Computed values

Formula & Space group & System & Theory & Remark & Result \\
\hline
gaseous ZrOBr & - & name: bromooxozirconium & binary-encounter-Bethe (BEB) theory on Hartree-Fock orbitals with an ωB97M-V threshold & not checked against measurements; Hartree-Fock's electronic state may differ from DFT's & total ionization cross section at an incident electron energy of 8 eV 0.150 Å²; total ionization cross section at an incident electron energy of 10 eV 0.521 Å²; total ionization cross section at an incident electron energy of 12 eV 1.06 Å²; total ionization cross section at an incident electron energy of 15 eV 2.76 Å²; total ionization cross section at an incident electron energy of 20 eV 5.25 Å²; total ionization cross section at an incident electron energy of 30 eV 8.01 Å² \\
gaseous Ni(OH)(Me-amd) & - & name: (N,N'-dimethylacetamidinato)(hydroxo)nickel & ωB97M-V//ωB97X-D3(BJ) & - & multiplicity of the electronic ground state 3 \\
gas-phase dissociative electron attachment e⁻ + SnH3Me → SnH2Me⁻ + H & - & - & ωB97M-V//ωB97X-D3(BJ) & not checked against measurements & thermochemical threshold E$_{th}$(0 K) 1.53 eV \\
copper cluster (n = 3) on a bare RuAl(110) substrate & - & before reaction with the surface & RPBE & the same calculation in r2SCAN+rVV10 missed its lab check & energy of the heaped or upright form less the flat-lying form 0.97 eV \\
a-HfO$_{2}$ with an OH site density of 6.7 sites/nm² & - & reaction HfCl4 → HfCl3* + Cl* at a full inhibitor layer of acetic acid (bound by AcOH + OH* → C2H3O2* + H2O; 6.7 per nm²), 10 Pa gas pressure, 1.19 nm² cell & transition-state theory on HSE06-D3(BJ)//r2SCAN+rVV10 & not checked against measurements; from a constrained structure, not a true saddle; one patch of a glass that a learned potential made; other bonds change too; the final products' energy is unknown; with estimated vibrations & log10 of the site-normalised net rate (s⁻¹) at 150 °C, parallel reactions not considered -38.3; log10 of the site-normalised net rate (s⁻¹) at 250 °C, parallel reactions not considered -28.6; log10 of the site-normalised net rate (s⁻¹) at 350 °C, parallel reactions not considered -23.7 \\
an isolated pair of neutral H and Hf atoms & - & lowest electronic state found, head-on collision, by centre-of-mass energy & scalar-relativistic LDA & not checked against measurements; lacks spin-orbit coupling, which matters here & distance of closest approach r$_{0}$ at E = 1 eV 1.213 Å; distance of closest approach r$_{0}$ at E = 3 eV 1.132 Å; distance of closest approach r$_{0}$ at E = 10 eV 0.964 Å; distance of closest approach r$_{0}$ at E = 30 eV 0.760 Å; distance of closest approach r$_{0}$ at E = 100 eV 0.539 Å \\
removal of NH$_{2}$ from gaseous LaBr$_{2}$(NH$_{2}$) to leave LaBr$_{2}$ & - & - & CCSD(T)//ωB97X-D3(BJ) & not checked against measurements & bond dissociation energy D_0 4.27 eV \\
CuAl$_{2}$ (copper dialuminide) & I4/mcm & Ni diffusion via vacancies, Al-site substitutional–vacancy pair, vacancy also on the Al site & PBEsol on r2SCAN geometries & the same calculation in r2SCAN missed its lab check & E$_{a}$ for diffusion at constant c$_{v}$ 0.74 eV \\
reactant complex of the gas-phase oxidative addition Ir(MeCp) + CH3OH → IrH(CH3O)(MeCp) & - & on the triplet surface & PBE0-D3(BJ)//ωB97X-D3(BJ) & not checked against measurements; strong spin-orbit coupling is left out & ΔH_298 with respect to the isolated reactants -98.9 kJ/mol \\
a-InGaZnO$_{4}$ & - & Zn atom (with a share of the trapped electrons; neighbours O at 1.96, 1.99 and 2.11 Å; nearest metal Ga at 2.46 Å; 3.58 Å from the defect) at interstitial H (charge -1; as a hydroxyl; nearest metals In at 2.6 Å, Zn at 2.6 Å, Ga at 2.7 Å, In at 2.7 Å and In at 2.7 Å) & HSE06 on r2SCAN geometries & such values missed their lab check; a learned potential made the glass; metals trap two of the electrons, and in HSE06 such forms are almost never as stable as charge +1 & QCC C_Q for Zn-67 18.4 MHz; asymmetry parameter η of the electric field gradient tensor 0.20 \\
SiH2(NEt2)2 adsorbed on bare Cu(111) & - & coverage 0.67 per nm², intact & r2SCAN+rVV10 & - & shortest bond from adsorbate Si to surface Cu 2.34 Å; shortest bond from adsorbate N to surface Cu 2.24 Å; shortest bond from adsorbate H to surface Cu 1.64 Å; largest-magnitude change in Si-H bond length on adsorption (signed) 0.142 Å; largest-magnitude change in Si-N bond length on adsorption (signed) 0.079 Å; largest-magnitude change in C-N bond length on adsorption (signed) 0.032 Å \\
one Mn atom on free-standing monolayer 1H-WSe2 with one Se vacancy in the upper face & - & - & HSE06+rVV10 on r2SCAN+rVV10 geometries & not checked against measurements; assumes that the spin changes freely & E$_{a}$ for penetration of the sheet from above, from the landing site 4.48 eV; E$_{a}$ for penetration of the sheet from below, from the landing site 2.33 eV \\
the reaction SiIN(CH3)2* → SiN(CH3)2* + I* on Si-terminated tetragonal MoSi2(112) & - & - & RPBE//rev-vdW-DF2 & - & E$_{TS}$ − E$_{IS}$, with the adsorbed reactant as initial state 0.10 eV \\
alpha-cristobalite SiO$_{2}$ (101) surface bearing 4.9 F per square nanometre & - & ligand transfer F* + SiCl2(CH3)2 → Cl* + SiFCl(CH3)2, which hands Cl to a top Si atom (originally bonded to 3 O and 1 F), 1.63 nm² slab cell & ωB97M-V//r2SCAN+rVV10 & r2SCAN+rVV10 missed its lab check on barriers & E$_{a}$ from the adsorbed state 1.90 eV; energy of the transition state relative to the isolated reactants 1.47 eV; barrier for the reverse step, starting from the adsorbed products 1.75 eV; overall barrier including desorption (largest rise from any state to a later one) 1.90 eV \\
CF adsorbate on non-crystalline Al$_{2}$O$_{3}$ with an areal density of 7.2 OH groups per nm² & - & associative (non-dissociative) adsorption at 0.90 nm⁻² & r2SCAN+rVV10 & one small patch, and a learned potential made the glass; the surface is metastable, as it has a lower form; at best metastable, as a reacted form is lower in r2SCAN+rVV10; a bond of the surface opens & shortest bond from adsorbate C to surface Al 1.93 Å; shortest bond from adsorbate C to surface O 1.34 Å; largest-magnitude change in C-F bond length on adsorption (signed) 0.106 Å \\
Si0.5Ge0.5(100)-(2×1), with one H on each dimer atom, after adsorbing 0.8 HCl per nm² & - & 1.23 nm² cell & RPBE//r2SCAN+rVV10 & a rebuilt layer, which a real surface needn't reach; one random arrangement of the alloy; r2SCAN+rVV10 missed its lab check on level shifts & vacuum level shift relative to the unmodified surface, referenced to the electrostatic potential deep in the slab 0.18 eV \\
diamond cubic Si & Fd-3m & In on Si's site next to a vacancy of Si, charge 0, spin 1/2, about C2h symmetry, nucleus: Si with 3 Si at 2.35 to 2.38 Å and 1 In at 2.86 Å, with the most spin, mean of 2 alike & hybrid DFT (HSE06) & sensitive to the k-mesh & integrated spin magnetization in the atom's Voronoi volume 0.199 electrons; s contribution to the site's PAW-sphere spin magnetisation 0.021 electrons; atomic p spin population ρ$_{p}$ (PAW sphere) 0.072 electrons; d-projected spin magnetization within the atom's PAW sphere -0.001 electrons \\
bulk MgCl2 & R-3m & etch reaction MgCl2(s) + CH3CN(g) → MgCl2(CH3CN)(g) & r2SCAN+rVV10 & - & overall reaction energy per atom removed 1.57 eV \\
aqueous half-reaction [Fe(C2H7O7P2)(OH)(H2O)4]⁺ + e⁻ ⇌ [Fe(C2H6O7P2)(H2O)4] + H2O & - & ligand, in any protonation state: 1-hydroxyethane-1,1-diphosphonate & ωB97M-V/SMD//B3LYP-D4 with no outer waters and a literature proton hydration energy & this method missed its lab check; the method's mean absolute error on like measurements is 0.49 V & standard-state reduction potential referenced to SHE 1.43 V \\
pseudomorphic Ag on bare θ-TaN(0001), ending in Ta & - & 1 monolayer & r2SCAN+rVV10 & the slab's magnetism may be an artefact & surface work function 4.52 eV; shortest distance between the first layer and substrate Ta atoms 2.90 Å; Bader partial charge per atom in the first layer -0.29 e; absolute Hirshfeld spin moment per atom of the top layer 0.10 μB; d-band centre of the outermost atomic layer, referenced to the Fermi energy -4.60 eV \\
coherently strained Ti on Ag(110) & - & 1 ML film & r2SCAN+rVV10 & - & surface work function 3.81 eV; shortest distance between the first layer and substrate Ag atoms 2.81 Å; Bader partial charge per atom in the first layer 0.87 e; absolute Hirshfeld spin moment per atom of the top layer 1.82 μB; d-band centre of the outermost atomic layer, referenced to the Fermi energy 0.84 eV \\
the reaction Ru(dmbd)(CO)2* → Ru(dmbd)(CO)* + CO* on Ru(0001) & - & dmbd: 2,3-dimethylbutadiene & optB88-vdW//rev-vdW-DF2 & the same calculation in rev-vdW-DF2 missed its lab check & E$_{TS}$ − E$_{IS}$, with the adsorbed reactant as initial state 0.29 eV \\
adsorbed CHCC on the Si termination of C49-TiSi$_{2}$(021) (indexed with a < c < b) & - & - & rev-vdW-DF2 & - & Bader net charge Q$_{ads}$ -1.93 e; change in work function due to adsorption of one adsorbate per 1.36 nm² -0.21 eV; highest adsorbate normal-mode frequency (harmonic approximation) 3040 cm⁻¹ \\
SiMe3Cl adsorbed on bare rutile TiO2(110) & - & associative (non-dissociative) adsorption at 0.87 nm⁻² & HSE06-D3//r2SCAN+rVV10 & not checked against measurements; depends on the slab's thickness; at best metastable, as a reacted form is lower in r2SCAN+rVV10 & E$_{ad}$ (negative values indicate attraction to the surface) -1.10 eV \\
a (111) superlattice of perovskite SrTiO3 and BaTiO3 & - & 1 and 1 cation planes in turn, stress-free, space group R3m, pseudocubic axes a ≤ b ≤ c, single domain at 0 K and fixed strain & DFT (LDA) & the same calculation in r2SCAN+rVV10 missed its lab check; functionals disagree over twofold along one direction; the cell is polar, so this may be a frozen ferroelectric's response; omits the quantum motion that keeps real SrTiO3 non-polar & minimum eigenvalue of the total (electronic + ionic) dielectric tensor 141; intermediate principal static dielectric constant 308; maximum principal static relative permittivity 308 \\
the CsCl-type RuSi(110) / 6.7 Cl atoms per nm² / CsCl-type RuSi(110) junction & - & listed from the bottom up, close-packed rows parallel & DFT (r2SCAN) & this method missed its lab check; an idealized interface; the parted faces rebuild & W$_{sep}$,min 0.61 J m⁻² \\
reaction Rh(cod)Cp(g) + 13 HCOOH(g) → Rh(s) + 26 CO(g) + 43/2 H2(g) & - & cod: 1,5-cyclooctadiene & optB88-vdW//rev-vdW-DF2 & this method missed its lab check, putting depositions too far uphill & reaction energy (electronic) 29.72 eV; reaction Gibbs energy at 200 °C with all gaseous species at partial pressures of 1 bar 1.71 eV; reaction Gibbs energy at 300 °C with all gaseous species at partial pressures of 1 bar -2.96 eV; reaction Gibbs energy at 400 °C with all gaseous species at partial pressures of 1 bar -7.67 eV \\
gas-phase dissociative electron attachment e⁻ + ZrCpMe3 → ZrMe3⁻ + Cp & - & - & r2SCAN-D4//ωB97X-D3(BJ) & not checked against measurements & thermochemical threshold E$_{th}$(0 K) 3.85 eV \\
polar orthorhombic ZrO$_{2}$ with Ce substituting for 12.5% of the cations & - & no applied stress, random alloy modelled by one Zr$_{28}$Ce$_{4}$O$_{64}$ SQS, single-domain, axis convention: 1 the longest axis, 3 parallel to P on the fluorite-referenced branch & DFT (PBEsol) & not checked against measurements & piezoelectric charge constant d33 -3.2 pm/V; piezoelectric charge constant d31 -1.4 pm/V; piezoelectric charge constant d32 -2.7 pm/V; piezoelectric charge constant d15 -2.1 pm/V; piezoelectric charge constant d24 10.4 pm/V; thin-film piezoelectric coefficient d33,f along c, substrate-clamped -4.67 pm/V \\
amorphous In-Ga-Zn-O (In:Ga:Zn = 1:3:2) & - & O atom (bonded to 1 In, 1 Ga and 1 Zn at 1.86 to 2.16 Å), pristine structure from quench run 3 & LAK on r2SCAN geometries & such values missed their lab check; a learned potential made the glass & ¹⁷O quadrupole coupling C_Q (eQV_zz/h) 4.79 MHz \\
Hf$_{2}$Si$_{2}$O$_{5}$N$_{2}$ (amorphous) & - & reaction Si-N + H2O → Si-OH + H-N of one molecule with one Si-N bond, at one 1.7 Å bond picked as typical, with the attacked Si bonded to 2 O and 2 N, and the leaving N to 3 Si at angles of 122° and 123° to the bond, at the transition state & r2SCAN+rVV10 & a learned potential made the glass; other bonds change too; the highest of 2 saddles; the attacked bond doesn't fully break; a higher saddle may lie on the way & q$_{Bader}$(attacked Si) 3.15 e; QTAIM charge of the leaving N atom -2.10 e; q$_{Bader}$(O of the molecule) -1.34 e; partial charge (Bader) on the transferred H 0.50 e \\
clean GaN(10-10) & - & surface N atom (bonded to 3 Ga; level with the surface's top heavy atom; one of 6 alike) & PBEsol ΔSCF on r2SCAN+rVV10 geometries & its lab check passed, but had no case like this & vacuum-referenced N 1s core-level binding energy calibrated against one experimental peak 401.29 eV; N 1s binding energy shift relative to the substrate peak -0.79 eV \\